GaAlPAs (space group P3m1) | LDA (VWN) | harmonic average of the effective mass of holes over crystal directions: 0.181 m₀